DFT results

crystal  space group  case  functional  result  experiment
orthorhombic cobalt(III) oxyhydroxide (CoO(OH))  Pmn2_1  nonmagnetic calculation  r2SCAN+U  volumetric mass density 5.58 g/cm^3  CoO(OH) (R-3m): density = 4.6 g/cm³
Be10O7N2  R3m  -  PBE  volumetric mass density 2.87 g/cm^3; energy relative to the most stable decomposition products 24 meV atom⁻¹; atomization energy per atom 5.94 eV/atom  -